Calculated properties

Within PET-MAD-S 1.6 (machine-learned potential), In8Al (space group No. 139) (remark: without LO-TO splitting) is found to have a highest Γ-point phonon frequency of 131 cm⁻¹.

The (100) face of TmCo2Ge2 (space group No. 139) (3.9 Å slab) was studied in r2SCAN (remark: doubtful: the cell isn't fully relaxed), where its theoretical bandgap energy equals 0.00 eV.

The (0001) face of Mg4PdZn2 (space group No. 166) (14.4 Å slab) was studied in HSE06, where its theoretical bandgap energy equals 0.00 eV.

Within r2SCAN, the (100) surface of Na3GaI4 (space group I4/mmm) (9.6 Å film) is found to have a surface energy σ of 0.12 J/m^2.

Al replacing Ge (Al_Ge) (site 8 of 9) in ordered Ge0.5625Si0.4375 (space group No. 8) (1 of 18 replaced) was studied in r2SCAN+SOC (remark: doubtful: it includes the strain energy of another functional's geometry), where its substitutional energy equals 0.57 eV.

Within r2SCAN, K2HfH4F2 (space group No. 38) is found to have a volume of 12.6 Å3/atom.

Within HSE06, Si replacing Ge (Si_Ge) in Ba5Ge2Bi (space group No. 69) (1 of 8 replaced) is found to have a substitutional energy of 0.49 eV.

Within r2SCAN-L, a neutral Zn antisite on the Ca site (Zn_Ca) in CaZnSi (space group No. 194) (24 atoms per supercell) (remark: doubtful: the average over energy may be far from the value at the Fermi level itself, and can even change the other way) is found to have a N(E) within ~0.4 eV of EF of 0.201 states/eV per atom.